Calculated properties

We ran MACE-MPA-0 (machine-learned potential) on trigonal Hf3V3C2N4 (P3m1) and found that its softest optical mode frequency at q = 0 (negative if unstable) is 61.02 1/cm.
We ran PET-OMat-S (machine-learned potential) on Ti2HfGa5 (I4mm) and found that its softest optical mode frequency at q = 0 (negative if unstable) is 59.77 1/cm.
When rhombohedral In2Ga5As7 (R3m) is calculated with r²SCAN, the softest optical mode frequency at q = 0 (negative if unstable) is 31.29 1/cm, the average lattice thermal conductivity at room temperature is 18.45 W m⁻¹ K⁻¹, the κ_ph(300 K) perpendicular to the c axis is 21.14 W m⁻¹ K⁻¹, the κ_L along the c axis at room temperature is 13.05 W m⁻¹ K⁻¹ and the orientation-averaged phonon thermal conductivity at room temperature for isotopically pure material is 18.66 W m⁻¹ K⁻¹.
When CH2ClF (P21) (at 4 GPa) is calculated with r2SCAN+D3(BJ), the softest optical mode frequency at q = 0 (negative if unstable) is 103.7 1/cm.
When monoclinic HfSnO4 (C2/c) is calculated with r²SCAN, the softest optical mode frequency at q = 0 (negative if unstable) is 113.3 1/cm, the one-third of the trace of the high-frequency dielectric tensor is 4.531 and the zero-frequency electronic refractive index (directional average) is 2.129.
When tetragonal AgHg2GaTe4 (I-42m) is calculated with PBEsol, the softest optical mode frequency at q = 0 (negative if unstable) is 24.83 1/cm, the κ_ph(300 K) perpendicular to the c axis is 1.362 W m⁻¹ K⁻¹ and the orientation-averaged phonon thermal conductivity at room temperature for isotopically pure material is 1.274 W m⁻¹ K⁻¹.
We ran PBEsol on Mo2RhAl (Pmmm) and found that its softest optical mode frequency at q = 0 (negative if unstable) is 99.70 1/cm.
We ran PBEsol on ilmenite-type zinc metasilicate and found that its softest optical mode frequency at q = 0 (negative if unstable) is 141.1 1/cm, its one-third of the trace of the high-frequency dielectric tensor is 3.852, its zero-frequency electronic refractive index (directional average) is 1.963 and its n_e − n_o is 0.029. In experiments on ZnSiO3 (amorphous), the refractive index is 1.65 (at 589 nm).
When MgCu4Zn (F-43m) is calculated with PET-OMat-S (machine-learned potential), the softest optical mode frequency at q = 0 (negative if unstable) is 74.06 1/cm.
We ran PET-OMAD-S (machine-learned potential) on rhombohedral In4Ga3P3As4 (R3m) and found that its softest optical mode frequency at q = 0 (negative if unstable) is 27.65 1/cm.
When orthorhombic BaSr3H4P4 (Imm2) is calculated with r²SCAN, the softest optical mode frequency at q = 0 (negative if unstable) is -366.8 1/cm, the one-third of the trace of the high-frequency dielectric tensor is 5.312 and the zero-frequency electronic refractive index (directional average) is 2.305.
When Nb2C (P-3m1) (+1.6% biaxial strain in the (10-10) plane) is calculated with HSE06, the softest optical mode frequency at q = 0 (negative if unstable) is 150.1 1/cm.
When Cs2MgH4 (I4/mmm) is calculated with r²SCAN, the softest optical mode frequency at q = 0 (negative if unstable) is 61.81 1/cm.
When tetragonal Rh2ZnAl (P4/mmm) is calculated with PET-MAD-S 1.6 (machine-learned potential), the softest optical mode frequency at q = 0 (negative if unstable) is 130.5 1/cm.
When C16 Zr2Ni (I4/mcm) is calculated with PBEsol, the softest optical mode frequency at q = 0 (negative if unstable) is 125.2 1/cm.
We ran PBEsol on TaPt (Pmma) (-2% uniaxial strain along [001]) and found that its softest optical mode frequency at q = 0 (negative if unstable) is 68.16 1/cm.
We ran MACE-MPA-0 (machine-learned potential) on Hf3TiIr4 (Imm2) (-1.5% biaxial strain in the (100) plane, other dimensions held) and found that its softest optical mode frequency at q = 0 (negative if unstable) is 29.04 1/cm.
When WSnO4 (Pnna) is calculated with PBEsol, the softest optical mode frequency at q = 0 (negative if unstable) is 27.14 1/cm.
When orthorhombic RhGaS (Pmn2_1) is calculated with PBEsol, the softest optical mode frequency at q = 0 (negative if unstable) is 84.36 1/cm.
We ran PBEsol on trigonal Ca2YS3 (P-3m1) (+3% strain along [0001], no Poisson relaxation) and found that its softest optical mode frequency at q = 0 (negative if unstable) is 112.2 1/cm.
When orthorhombic niobium(IV) carbide (Cmcm) (in the NbB lattice) is calculated with PET-OMat-S (machine-learned potential), the softest optical mode frequency at q = 0 (negative if unstable) is 128.4 1/cm.
We ran r²SCAN on trigonal zinc(II) sulfide (P3m1) (sheared by +5.4% between the [0001] and [1-100] axes) and found that its softest optical mode frequency at q = 0 (negative if unstable) is 33.07 1/cm, its one-third of the trace of the high-frequency dielectric tensor is 5.423 and its zero-frequency electronic refractive index (directional average) is 2.329. In experiments on unstrained ZnS (phase not stated), the electronic permittivity is 5.1 (square of refractive index) and the refractive index is 2.36 (optical region).
When Zr4InC2Se (P-6m2) is calculated with PBEsol, the softest optical mode frequency at q = 0 (negative if unstable) is 73.71 1/cm, the phonon-induced electrical resistivity parallel to the basal plane at room temperature is 14.09 μΩ·cm, the phonon-limited resistivity along the c axis at room temperature is 36.54 μΩ·cm, the λ_e-ph is 0.148 and the electron mean free path λ (300 K) is 16.77 nm.
When rhombohedral In3GaSe2S2 (R3m) is calculated with rVV10, the softest optical mode frequency at q = 0 (negative if unstable) is 20.60 1/cm.